Within DFT-r2SCAN, Ta₅Cr in P3̄m1, No. 164 is found to have a density ρ of 15.59 g/cm³, an avg. NN distance rNN of 2.775 Å, an a of 4.569 Å, a lattice parameter c of 5.636 Å and a mean Cr-site bond distance (CN = 8) of 2.784 Å.
Within DFT-r2SCAN, Ca₃Sc₂O₆ in I4/mmm, No. 139 is found to have a density ρ of 3.375 g/cm³, an avg. NN distance rNN of 2.070 Å, an a of 3.986 Å, a lattice parameter c of 18.96 Å and a mean Sc-site bond distance (CN = 5) of 2.013 Å.
Within DFT-r2SCAN, K2GaBC2 in C2/m is found to have a density ρ of 3.454 g/cm³, an avg. NN distance rNN of 2.145 Å, an a of 21.05 Å, a unit-cell edge length b of 3.121 Å, a lattice parameter c of 5.536 Å and a ∠(a, c) of the conventional cell of 105.0 deg.
ordered Cd₀.₂₅Zn₀.₇₅S in P4̄m2, No. 115 was studied in DFT-HSE06, where its density ρ equals 4.268 g/cm³, its avg. NN distance rNN equals 2.379 Å, its a equals 3.903 Å, its lattice parameter c equals 11.15 Å and its mean S-site bond distance (CN = 4) equals 2.400 Å.
Within DFT-r2SCAN, VNiSi in C2/m, No. 12 is found to have a density ρ of 6.285 g/cm³, an avg. NN distance rNN of 2.283 Å, an a of 8.673 Å, a unit-cell edge length b of 3.560 Å, a lattice parameter c of 5.872 Å and a ∠(a, c) of the conventional cell of 126.6 deg.
Within DFT-r2SCAN, Ba₃SSe₂ in Immm, No. 71 is found to have a density ρ of 4.697 g/cm³, an avg. NN distance rNN of 3.261 Å, an a of 4.643 Å, a unit-cell edge length b of 6.577 Å, a lattice parameter c of 13.94 Å and a mean Ba-site bond distance (CN = 6) of 3.286 Å.
Within DFT-r2SCAN, TaPt₃ in Pm3̄m, No. 221 is found to have a density ρ of 20.32 g/cm³, an avg. NN distance rNN of 2.808 Å, an a of 3.971 Å and a mean Pt-site bond distance (CN = 12) of 2.808 Å.
Within DFT-PBEsol, MnCo in Pmma, No. 51 is found to have a density ρ of 9.388 g/cm³, an avg. NN distance rNN of 2.404 Å, an a of 3.892 Å, a unit-cell edge length b of 2.425 Å, a lattice parameter c of 4.268 Å and a mean Co-site bond distance (CN = 12) of 2.424 Å.
Within DFT-HSE06, Ag₃SbSe₃ in R3c, No. 161 is found to have a density ρ of 6.230 g/cm³, an avg. NN distance rNN of 2.574 Å, an a of 11.62 Å, a lattice parameter c of 9.337 Å and a mean Se-site bond distance (CN = 4) of 2.646 Å.
Within DFT-HSE06, tetragonal BaPbO₃ in I4/mcm, No. 140 is found to have a density ρ of 8.399 g/cm³, an avg. NN distance rNN of 2.278 Å, an a of 5.990 Å, a lattice parameter c of 8.651 Å and a mean Pb-site bond distance (CN = 6) of 2.157 Å. Measurements on BaPbO3 (perovskite type) find a density of 8.352 g/cm³ (X-ray cell volume).
Within HSE06+D3, Ta₂NbSe₆H₃ in Cm, No. 8 is found to have a density ρ of 7.691 g/cm³, an avg. NN distance rNN of 2.286 Å, an a of 5.880 Å, a unit-cell edge length b of 10.18 Å, a lattice parameter c of 7.000 Å and a ∠(a, c) of the conventional cell of 106.3 deg.
Within DFT-r2SCAN, Zn₅Cu₄ in I4/mmm, No. 139 is found to have a density ρ of 8.492 g/cm³, an avg. NN distance rNN of 2.552 Å, an a of 8.131 Å, a lattice parameter c of 3.438 Å and a mean Zn-site bond distance (CN = 12) of 2.627 Å.
Within DFT-r2SCAN, ordered Sc₂In₀.₅Ga₀.₅C in P6̄m2, No. 187 is found to have a density ρ of 4.506 g/cm³, an avg. NN distance rNN of 2.496 Å, an a of 3.322 Å, a lattice parameter c of 14.97 Å and a mean Ga-site bond distance (CN = 12) of 3.188 Å.
Within DFT-r2SCAN, CoNi2AgAl4 in P4/mmm is found to have a density ρ of 6.419 g/cm³, an avg. NN distance rNN of 2.510 Å, an a of 4.084 Å, a lattice parameter c of 6.082 Å and a mean Co-site bond distance (CN = 8) of 2.471 Å.
Within DFT-r2SCAN, CsBiO2 in C2/c is found to have a density ρ of 6.320 g/cm³, an avg. NN distance rNN of 2.308 Å, an a of 8.311 Å, a unit-cell edge length b of 9.402 Å, a lattice parameter c of 5.976 Å and a ∠(a, c) of the conventional cell of 122.7 deg.
Within DFT-PBEsol, KHTe in P2₁/m, No. 11 is found to have a density ρ of 3.155 g/cm³, an avg. NN distance rNN of 2.129 Å, an a of 4.755 Å, a unit-cell edge length b of 5.359 Å, a lattice parameter c of 7.174 Å and a ∠(a, c) of the conventional cell of 105.1 deg.
LaGd₂Pb₉ in P3̄m1, No. 164 was studied in DFT-PBEsol, where its density ρ equals 11.34 g/cm³, its avg. NN distance rNN equals 3.391 Å, its a equals 6.838 Å, its lattice parameter c equals 8.384 Å, its mean separation ⟨d⟩ between gadolinium and its 12 closest neighbors equals 3.412 Å and its mean separation ⟨d⟩ between lanthanum and its 12 closest neighbors equals 3.438 Å.
ZnTiTa in P4/nmm, No. 129 was studied in DFT-r2SCAN, where its density ρ equals 9.885 g/cm³, its avg. NN distance rNN equals 2.757 Å, its a equals 3.268 Å, its lattice parameter c equals 9.253 Å and its mean Zn-site bond distance (CN = 13) equals 2.909 Å.
Mo2S3Se in Pm was studied in r2SCAN+rVV10, where its density ρ equals 5.316 g/cm³, its avg. NN distance rNN equals 2.427 Å, its a equals 5.807 Å, its unit-cell edge length b equals 3.210 Å, its lattice parameter c equals 6.150 Å and its ∠(a, c) of the conventional cell equals 90.53 deg.
AlNbO₄ in P2/c, No. 13 was studied in DFT-r2SCAN, where its density ρ equals 5.072 g/cm³, its avg. NN distance rNN equals 1.891 Å, its a equals 4.542 Å, its unit-cell edge length b equals 5.450 Å, its lattice parameter c equals 4.867 Å and its ∠(a, c) of the conventional cell equals 91.89 deg.
Within DFT-r2SCAN, CuSn₂ in Fm3̄m, No. 225 is found to have a density ρ of 7.528 g/cm³, an avg. NN distance rNN of 2.783 Å, an a of 6.428 Å and a mean Cu-site bond distance (CN = 8) of 2.783 Å.
Mo2InGaO8 in Imm2 was studied in DFT-r2SCAN, where its density ρ equals 6.180 g/cm³, its avg. NN distance rNN equals 1.958 Å, its a equals 6.560 Å, its unit-cell edge length b equals 6.622 Å, its lattice parameter c equals 6.240 Å and its mean separation ⟨d⟩ between gallium and its 6 closest neighbors equals 1.992 Å.
Mo₃AlNi₂ in P3m1, No. 156 was studied in DFT-r2SCAN, where its density ρ equals 8.588 g/cm³, its avg. NN distance rNN equals 2.556 Å, its a equals 2.726 Å, its lattice parameter c equals 12.99 Å and its mean Mo-site bond distance (CN = 12) equals 2.783 Å.
CdCu₂O₃ in Pmmn, No. 59 was studied in DFT-PBEsol, where its density ρ equals 6.770 g/cm³, its avg. NN distance rNN equals 1.933 Å, its a equals 3.959 Å, its unit-cell edge length b equals 9.794 Å, its lattice parameter c equals 3.637 Å and its mean separation ⟨d⟩ between cadmium and its 8 closest neighbors equals 2.553 Å.
Within DFT-r2SCAN, ordered MgHf₁.₅Zr₀.₅In₃ in I4mm, No. 107 is found to have a density ρ of 8.663 g/cm³, an avg. NN distance rNN of 3.117 Å, an a of 4.432 Å, a lattice parameter c of 26.62 Å, a mean separation ⟨d⟩ between hafnium and its 12 closest neighbors of 3.126 Å and a mean separation ⟨d⟩ between zirconium and its 12 closest neighbors of 3.132 Å.
Within DFT-r2SCAN, Mg₃Ti₂ in R3̄m, No. 166 is found to have a density ρ of 2.798 g/cm³, an avg. NN distance rNN of 2.934 Å, an a of 3.047 Å, a lattice parameter c of 37.36 Å and a mean Ti-site bond distance (CN = 12) of 2.984 Å.
Within DFT-r2SCAN, NiPtCu8 in P4/m is found to have a density ρ of 10.75 g/cm³, an avg. NN distance rNN of 2.502 Å, an a of 5.690 Å, a lattice parameter c of 3.635 Å, a mean separation ⟨d⟩ between platinum and its 12 closest neighbors of 2.593 Å and a mean separation ⟨d⟩ between nickel and its 12 closest neighbors of 2.518 Å.
TiNiP in P6̄m2, No. 187 was studied in DFT-r2SCAN, where its density ρ equals 5.818 g/cm³, its avg. NN distance rNN equals 2.313 Å, its a equals 3.667 Å, its lattice parameter c equals 3.372 Å and its mean Ti-site bond distance (CN = 12) equals 2.706 Å.
Within DFT-r2SCAN, ordered Hf₀.₅Zr₀.₅SnAs in P4mm, No. 99 is found to have a density ρ of 8.419 g/cm³, an avg. NN distance rNN of 2.789 Å, an a of 3.910 Å, a lattice parameter c of 8.477 Å and a mean Sn-site bond distance (CN = 8) of 2.956 Å.
NiCrF6 in R-3 was studied in DFT-HSE06, where its density ρ equals 3.804 g/cm³, its avg. NN distance rNN equals 1.840 Å, its a equals 5.072 Å, its lattice parameter c equals 13.21 Å and its mean Cr-site bond distance (CN = 6) equals 1.817 Å.
NaBiTi₂O₆ in Imm2, No. 44 was studied in DFT-r2SCAN, where its density ρ equals 6.092 g/cm³, its a equals 5.508 Å, its unit-cell edge length b equals 7.552 Å, its lattice parameter c equals 5.553 Å and its mean Ti-site bond distance (CN = 6) equals 1.971 Å. In the lab, Na0.5Bi0.5TiO3 (alloy, rhombohedral perovskite, R3c) shows a density of 6.01 g/cm³ (ceramic, X-ray density, powder XRD Rietveld).
Ta6SeS in Pm-3 was studied in DFT-r2SCAN, where its density ρ equals 14.80 g/cm³, its avg. NN distance rNN equals 2.631 Å, its a equals 5.120 Å, its mean separation ⟨d⟩ between selenium and its 12 closest neighbors equals 2.864 Å and its mean separation ⟨d⟩ between sulfur and its 12 closest neighbors equals 2.861 Å.